Cu(111) in contact with Ca-terminated CaZrO₃(010) (orthorhombic perovskite type)
functional: r²SCAN+rVV10
remark: this method failed a lab check: a work of adhesion's change between two substrates
work of separation: 0.960 J/m²
work of adhesion (at most twice the metal's surface energy): 0.958 J/m²
contact angle: 119 degrees

tetragonal Mo₅Si₃(101) covered by cubic Li(110), fit 4
functional: r²SCAN+rVV10
work of separation: 2.32 J/m²
shortest distance across: 2.45 Å
contact potential: -1.18 eV

orthorhombic Sr₂GeSe₄(100) covered by cubic YRh₂(110)
functional: r²SCAN+rVV10
remark: this method failed a lab check: work of separation
work of separation: 2.02 J/m²

tetragonal AgAlSe₂(110) covered by tetragonal Nb₅Se₄(110), fit 2
functional: r²SCAN+rVV10
remark: this method failed a lab check: work of separation
work of separation: 0.641 J/m²

P6/mmm TaB2(10-11) on Ia-3 Y2O3(110)
functional: r²SCAN+rVV10
remark: this method failed a lab check: work of separation
work of separation: 1.28 J/m²

cubic BP(110) covered by orthorhombic BaTiO₃(010)
functional: r²SCAN+rVV10
work of separation: 1.57 J/m²
shortest distance across: 1.45 Å
interface dipole: -1.79 eV

cubic ZrO₂(110) covered by rhombohedral RbLaO₂(101̄4), fit 2
functional: r²SCAN+rVV10
work of separation: 1.69 J/m²
shortest distance across: 2.14 Å
interface dipole: -2.81 eV

Se7 Te1 Zn8 [F4̄3m, No. 216], (110) face
functional: r²SCAN
surface energy: 0.4 J/m2

Fe10AlB3 [Fm-3m]
functional: r²SCAN
density: 6.82 g/cm³
energy above competing phases: 90 meV/atom
cohesive energy: 5.04 eV/atom
states at Fermi level: 0.44 per eV per atom

Cu(110)–monolayer α-In₂Se₃ (tetrahedral In down) interface
functional: r²SCAN+rVV10 with HSE06 band edges
remark: this method failed a lab check: a barrier's change between two contacts, against spectra
electron barrier: 0.183 eV
hole barrier: 1.36 eV

hexagonal CdSe(101̄0) covered by orthorhombic PtSi(011)
functional: r²SCAN+rVV10
shortest distance across: 2.34 Å
interface dipole: 0.205 eV

Pm-3m FeCo(110) on P42/mnm SnO2(100)
functional: r²SCAN+rVV10 with HSE06 band edges
remark: this method failed a lab check: a barrier's change between two metals on one substrate
electron barrier: -0.346 eV
hole barrier: 3.20 eV